Calculated properties

Formula; Space group; Case; Functional; Remark; Result
CoTa2V3; R-3m; neutral N at an interstitial site, 24-atom cell, from the pure elements; PET-OMat-S (machine-learned potential); -; ΔE_f -0.3 eV
Ca3PtAl3Sn2; P-62m; (10-10) surface, 18.8 Å film; HSE; -; calculated band gap E_g 0.0 eV
BaCeN2; P63/mmc; neutral Cu at an interstitial site, 32-atom cell; GGA-PBEsol; -; "calculated largest spacing between adjacent energy levels near the Fermi level 0.745 eV; calculated HOMO-LUMO energy gap ΔE_HL 0.000 eV"
Br2ClHK4; P2/m; -; r²SCAN; -; atomic volume 32 Å3/atom
Al2GaN3; Immm; -; r²SCAN; -; atomic volume 9 Å3/atom
YAl6; P4/nbm; neutral O interstitial, 28-atom cell, Al-rich; GGA-PBEsol; -; ΔE_f -3.5 eV
Mo2Ti3; R-3m; -; GGA-PBEsol; -; E_f -0.1 eV per atom
Al6Ga2N7P; P3m1; neutral vacancy on the N sublattice (site 6 of 7), 48-atom cell, from the pure elements; GGA-PBEsol; -; ΔE_f 5.1 eV
At2Pb; R-3m; two-dimensional crystal, 3 layers; rVV10; -; IP 5.8 eV
Cd5S2Se4Zn; P31m; (10-10) face, 6.3 Å film; r²SCAN; -; "⟨d_NN⟩ 2.478 Å; distance between the top and bottom atomic planes of the slab 4.439 Å; shortest nearest-neighbor distance 2.454 Å"
N4Ta2Zr; Cmcm; substitutional As on the N site (next to 4 Ta), 4.17% As; HSE; doubtful: the cells may differ in a second way, such as a distortion that only some of them made, so their differences needn't come from the stated change; average DOS within approximately ±0.4 eV of the Fermi level 0.110 states/eV per atom
GeTi2; P63/mmc; (11-20) face, 13.4 Å film; HISS+SOC; -; work function Φ 4.4 eV
SrPdAuSn2; P4/nmm; -; r2SCAN+SOC; doubtful: it includes the strain energy of another functional's geometry; E_f -0.7 eV per atom
Fe2Ir3Pt3Rh; Cm; -; MACE-MPA-0 (machine-learned potential); not the ground state; atomic volume 14 Å3/atom
Al4Co5Mn; P4/mmm; neutral vacancy on the Al sublattice (site 1 of 2), 40-atom cell, from the pure elements; MACE-MPA-0 (machine-learned potential); -; ΔE_f 3.3 eV
LaNi4Si2; I4/mcm; (101) surface, 10.3 Å film; HSE; -; average DOS within approximately ±0.2 eV of the Fermi level 0.450 states/eV per atom